Calculated properties

compound & symmetry & method & result \\
\hline
cubic Ti₃TaN₄ & #221 & r²SCAN & E_form -1.73 eV per atom \\
AgCuHgSnSe4 & I-4 & r²SCAN & E_form of the lowest-energy stoichiometric antisite pair -0.04 eV \\
ZrIr & Cmcm & r²SCAN & incompressibility 200 GPa \\
(101)-oriented orthorhombic TmWC₂ surface & #62 & r²SCAN & electron work function 2.82 eV \\
(331)-oriented L21 YbAu₂In surface & - & r2SCAN+rVV10 & surface energy per unit area 1.14 J/m2 \\
tetragonal thorium dicarbide & #139 & r2SCAN+rVV10 & magnetic moment 0.00 μB per atom \\
ZrCl3 & C2/m & r2SCAN+rVV10 & maximum local magnetic moment 0.25 Bohr magnetons; volume magnetization μ0M 0.00 T \\
(0001)-oriented hexagonal MgTi₅Ga₃ surface & #193 & r²SCAN & electron work function 3.39 eV \\